Calculated properties

r2SCAN on HSE06 geometries predicts that Au_Ga in wurtzite GaN (charge +1, spin 3/2, about C3v symmetry, nucleus: N with 4 Ga at 1.94 to 1.95 Å, 4.92 Å from the atom with the most spin, mean of 3 alike) has a ¹⁴N quadrupole coupling constant e²qQ/h of 0.17 MHz and a net spin within the atom's Voronoi cell of 0.028 electrons.

LC-ωPBE-D3(BJ)/SMD//B3LYP-D4 gives the aqueous oxidation of the Ge-Si bond of Ge(OSiH3)(SiH3)2-SiH3 (a cluster model of SiGe under its native oxide) by H2O2 (3 further explicit waters, etchant at 1 mol/L, multistep oxidation) (remark: this method missed its lab check; ωB97M-V's barriers for Ge and SiGe are far above those from measured etch rates) a lg(k/s⁻¹) per bond from Eyring theory at 25 °C and c(etchant) = 1 mol/L of -8.9.

PBEsol ΔSCF on r2SCAN+rVV10 geometries predicts that a surface Al atom (bonded to 3 N, and to O of the adsorbate; level with the adsorbate-free surface's top heavy atom) beside reacted AlMe2(OiPr) (split into C4H10AlO (on Al and N) and CH3 (on Al)) on bare AlN(10-10) (coverage 0.59 per nm²) (remark: its lab check passed, but had no case like this; its calibration, in a metal, may not carry over; other products may be lower) has an E_B(Al 2p3/2) (adsorbate-free surface E_vac = 0, calibrated to one experimental line) of 77.90 eV.

r2SCAN with semicore states gives an O atom (bonded to 4 In at 2.09 to 2.22 Å) in a-In-Zn-O (cation ratio In:Zn = 5:1) (defect-free quenched configuration #3) (remark: such values missed their lab check; a learned potential made the glass) a ¹⁷O QCC (C_Q) of -2.77 MHz.

r2SCAN+rVV10 predicts that the reaction Si-CH3 + H2S → Si-SH + CH4 of one molecule with one Si-CH3 bond in Si27C18O45H54 model of porous organosilicate glass (SiCOH) with two methyls for every three silicon atoms (unreacted molecule beside one 1.84 Å bond chosen for a low-energy saddle point, where the attacked Si has 3 O and 1 C neighbours and the leaving C has 3 H and 1 Si, its other bonds lying at 111°, 111° and 111° to this one) (remark: the glass is a bond-switching model) has a distance between the attacked Si and the leaving C of 1.84 Å, a Si(attacked)–S(molecule) distance of 4.16 Å, a S(molecule)–H(transferred) distance of 1.34 Å and a distance between the leaving C and the transferred H of 5.64 Å.

optB88-vdW//rev-vdW-DF2 predicts that Si2H6 adsorbed on Si-terminated Mo3Si(110) precovered with 8.9 Si per nm² (1.35 nm² cell) (remark: the same calculation in rev-vdW-DF2 missed its lab check on clean surfaces) has an E_ads (negative if bound) of -0.56 eV.

DLPNO-CCSD(T)/CBS//B3LYP-D4 plus ωB97M-V/SMD solvation gives the aqueous cleavage of the Si-O bond of Si(OSiH3)F2-OSiH3 (a cluster model of SiO2) by HF2⁻ (1 further explicit water, etchant at 1 mol/L, associative path) (remark: this method missed its lab check; with so few waters the separated reactants lie too high, so the etchant seems too reactive) a ΔG of the product complex vs. separated reactants (25 °C) of -11.5 kJ/mol.

PBEsol gives tetragonal (P42/nmc) HfO2 with Gd on 6.25% of the cation sites and compensating vacancies on 1.56% of the O sites (clamped to the polar phase's (001) plane at +1% biaxial strain, in its own lowest orientation, one quasi-random Hf30Gd2O63 cell) (remark: the same calculation in r2SCAN+rVV10 missed its lab check; the tetragonal cell is distorted, and is tetragonal only on average) an energy above the polar Pca2_1 film of 5.4 meV per formula unit.

optB86b-vdW on r2SCAN geometries predicts that Mn diffusion via vacancies in RhSi in Pnma (Rh-substitutional, in a pair with V_Rh, axes chosen so that c > a > b) (remark: not checked against measurements; an upper bound; activation energies built on it missed their lab check) has an activation energy for migration in the [010] direction of 2.68 eV, an upper bound on the migration barrier within the (001) plane of 2.87 eV, an upper-bound activation energy for migration in three dimensions of 3.37 eV and a peak energy of the highest impurity–vacancy exchange step, measured from the most strongly bound impurity–vacancy pair of 2.20 eV.

HSE06 on r2SCAN geometries predicts that a recoiling P atom in InP in F-43m (bonded to 4 In, 144-atom cell at 0 K, kicked along [0.17 -1 0.01], 48° from pointing at a bonded neighbour, on a line that passes 1.7 Å from the In atom 4.6 Å ahead, one trajectory after a recoil of 15.7 eV) (remark: not checked against measurements) has a stored defect energy after relaxation of 5.06 eV.

HSE06 gives the Mg_In–Zn_In pair in cubic In2O3 (charge -1, spin 1/2, on the In site with 6 O at a mean 2.18 Å and the In site with 6 O at a mean 2.19 Å, about C1 symmetry, nucleus: In with 6 O at 2.14 to 2.26 Å, 2.26 Å from the atom with the most spin) (remark: this charge is never the stable one) an e²Qq/h of ¹¹⁵In of 171 MHz, a quadrupolar asymmetry parameter η_Q of 0.75, a net spin within the atom's Voronoi cell of -0.005 electrons, a spin-up minus spin-down s occupation in the atom's PAW sphere of -0.003 electrons, a local p-channel spin population (PAW-sphere projection) of -0.005 electrons and a d-projected spin magnetization within the atom's PAW sphere of -0.001 electrons.

transition-state theory on r2SCAN+rVV10 predicts that the etch step (*Ge)SiI3 + HCl(g) → *GeH + SiI3Cl(g) (HCl breaking the last Si-Ge back bond) on (111)-oriented germanium in which every top surface atom carries one H atom (lateral cell size: 1.25 nm²) (remark: this method missed its lab check on barriers) has a log10 of the reaction rate per free site in s⁻¹ from the gas phase at 1 Torr and 25 °C of -26.5, a log10 of the reaction rate per free site in s⁻¹ from the gas phase at 1 Torr and 250 °C of -13.8, a log10 of the reaction rate per free site in s⁻¹ from the gas phase at 1 Torr and 600 °C of -6.9, a log10 of the forward rate constant (s⁻¹) at 25 °C, starting from the adsorbed reactant of -20.9 and a log10 of the forward rate constant (s⁻¹) at 250 °C, starting from the adsorbed reactant of -6.9.

HSE06 on r2SCAN geometries gives an O atom (bonded to 2 In and 1 Ga; 2.89 Å from the defect) at an O vacancy holding one H (charge -1; as H on metal; the missing O was bonded to 1 In and 2 Ga; nearest metals Ga at 1.8 Å, In at 2.4 Å, Ga at 2.8 Å, In at 3.4 Å and Ga at 3.5 Å) in amorphous 3:2:1 indium-gallium-zinc oxide (remark: such values missed their lab check; a learned potential made the glass; it may ionize in a larger cell; metals trap two of the electrons, and in HSE06 such forms are almost never as stable as charge +1) a ¹⁷O QCC (C_Q) of 6.02 MHz.

HISS gives interstitial-type O defect near the boundary of non-crystalline HfO2 on non-crystalline InGa3Zn2O8 (6.3 Å into the amorphous InGa3Zn2O8 from interface 1, bonded to 1 Ga + 1 O at charge +1, bonded to 1 Ga + 1 In + 2 Zn at charge -2) (remark: one site in one model; shallow levels aren't counted) an equilibrium charge state for E_F = E_VBM of a-InGa3Zn2O8 of 1 e and a defect charge state with the Fermi level at the conduction band edge of amorphous InGa3Zn2O8 of -2 e.

DLPNO-CCSD(T)/CBS//B3LYP-D4 plus ωB97M-V/SMD solvation gives the aqueous reaction SiF3-NHSiH3 + F⁻ (Si–N cleavage, SiN_x cluster model) (4 additional explicit water molecules, 1 M etchant, associative mechanism) (remark: this method missed its lab check) a ΔG_RC relative to isolated reactants (T = 25 °C) of 18.1 kJ/mol, a Gibbs free energy change at 25 °C from the separated reactants to transition state 1 (Si-F bond-forming step) of 24.8 kJ/mol, a ΔG for forming the first intermediate, an adduct, from the separate reactants at 25 °C of -31.6 kJ/mol, a ΔG of TS2 vs. separated reactants (Si–O formation, 25 °C) of 1.5 kJ/mol, a G_rel of intermediate 2 (adduct, 25 °C, reference: reactants at infinite separation) of 2.3 kJ/mol and a free energy at 25 °C of the third activated complex (2 hydrogen transfers) with the separated reactants taken as zero of 20.9 kJ/mol.

DD-PBE0 on HSE06 geometries gives Cl on O's site next to F on O's site in α-Al2O3 in R-3c (charge -1, spin 1/2, about C1 symmetry, nucleus: Cl with 4 Al at 2.20 to 2.43 Å and 1 F at 2.37 Å, part of the defect, 2.43 Å from the atom with the most spin) (remark: this charge is never the stable one; the isotropic part lacks core polarization) a Fermi contact term for ³⁵Cl of 20.2 MHz and an anisotropic ³⁵Cl hyperfine parameter b (A∥ = a + 2b) of 1.50 MHz.